DFT results

GaCuSSe (Cc, No. 9), (100) biaxial strain, ε = +2.4% by AM05+U → harmonic mean of the directional hole effective masses 0.342 m_e, energy relative to the unstrained structure 9.750 meV atom⁻¹, mean in-plane stress σ∥ (positive = tensile) 3.198 GPa
Lu2ScAlO6 (P4/mmm) by DFT (PBE) (remark: doubtful) → harmonic mean of the directional hole effective masses 0.684 m_e